Calculated properties

Ga2O3 in the amorphous state, Ga atom (bonded to 4 O; 3.29 Å from the defect) (the higher in coupling of 2 such) at interstitial H (charge -1; as H on metal; nearest metals Ga at 1.6 Å, Ga at 1.8 Å, Ga at 3.3 Å, Ga at 3.3 Å and Ga at 3.4 Å); r2SCAN meta-GGA (remark: such values missed their lab check; a learned potential made the glass; usually not the lowest form at this charge; the sign means little, as η is near 1); ⁷¹Ga quadrupole coupling constant (C_Q) 26.8 MHz; ηQ 0.96
gallium zinc oxide (amorphous, 5 Ga per 1 Zn), Ga atom (bonded to 5 O; 3.26 Å from the defect) at an O vacancy with one H 2.4 Å away (charge -1; as H on metal; the missing O was bonded to 2 Ga and 1 Zn; the metals nearest to the vacant site are Ga at 1.5 Å, Zn at 1.7 Å, Ga at 2.1 Å, Ga at 2.6 Å and Ga at 2.9 Å); HSE06 on r2SCAN geometries (remark: such values missed their lab check; a learned potential made the glass; metals trap two of the electrons); ⁷¹Ga quadrupole coupling constant (C_Q) 19.9 MHz
indium gallium oxide (amorphous, 1 In per 5 Ga), Ga atom (bonded to 4 O at 1.81 to 1.89 Å) (the lower in coupling of 2 such), melt-quench model no. 3, without defects; r2SCAN with semicore states (remark: such values missed their lab check; a learned potential made the glass; the sign means little, as η is near 1); ⁷¹Ga quadrupole coupling constant (C_Q) -20.0 MHz
amorphous In-Ga oxide (In:Ga = 1:2), Ga atom (bonded to 5 O; 3.83 Å from the defect) at an O vacancy (charge 0; the missing O was bonded to 1 In and 3 Ga; nearest metals Ga at 1.6 Å, Ga at 1.7 Å, Ga at 2.3 Å, In at 2.7 Å and Ga at 3.2 Å); LAK on r2SCAN geometries (remark: such values missed their lab check; a learned potential made the glass); ⁷¹Ga quadrupole coupling constant (C_Q) -19.9 MHz
a-InGaZnO (In:Ga:Zn = 1:4:1), Ga atom (bonded to 4 O; 2.92 Å from the defect) at an O vacancy (charge 0; the missing O was bonded to 2 Ga and 1 Zn; nearest metals Zn at 1.3 Å, Ga at 1.5 Å, Ga at 2.9 Å, Ga at 3.2 Å and Ga at 3.3 Å); HSE06 on r2SCAN geometries (remark: such values missed their lab check; a learned potential made the glass); ⁷¹Ga quadrupole coupling constant (C_Q) -24.0 MHz